Calculated properties

At the HSE06 on r²SCAN geometries level, Sn-doped InGaZnO4 (R3m, 25% of Zn sites substituted, 3.1×10²¹ cm⁻³) (Ga and Zn on separate crystal planes, periodically arranged neutral dopants, cell fixed to the undoped r2SCAN one, spin-orbit interaction omitted) (remark: not checked against measurements; the valence band edge is ill-defined) shows a mean energy of the Sn p level in the conduction band (above the valence band edge) of 6.85 eV, a bottom of the Sn p level in the conduction band (above the valence band edge) of 6.59 eV, a top of the Sn p level in the conduction band (above the valence band edge) of 6.95 eV, a filling of the Sn p level in the conduction band of 0.0 % and a share on Sn of the Sn p level in the conduction band of 35 %.